First-principles data

compound & system & functional & result \\
\hline
intermediate (local minimum) of Ga-N bond breaking in GaCl2(H2O)-NHGa(OH)2(H2O) (GaN cluster model) by HF and H3O⁺ in water & 3 further explicit waters, etchant at 1 mol/L, its parts already together, a path on which the metal first binds the new group; at this point: with the bond whole and a new group other than water on the metal & B3LYP-D4/C-PCM & length of the Ga–N bond to the leaving group 1.953 angstrom; Ga–F distance to the incoming group 1.853 angstrom; ∠(new bond, bond to LG) 104 degrees \\
Ga(OH)2(H2O)–NH2 in aqueous solution & before the bond indicated by the dash is attacked & B3LYP-D4/C-PCM & length of the Ga–N bond to the leaving group 2.020 angstrom \\